Calculated properties

Bis(ethylcyclopentadienyl)ruthenium adsorbed on a full inhibitor layer of butanal (bound by butanal → C4H7O* + ½ H2; 5.6 per nm²) on bare TiN(100) (1.78 nm² cell) was studied in r2SCAN+rVV10, where its shortest distance from the molecule's Ru to an inhibitor's H equals 3.04 Å, its Δz of the precursor's Ru from the undisturbed layer's top heavy atom, positive above it equals 0.5 Å and its net Bader charge of the adsorbed molecule equals 0.02 e.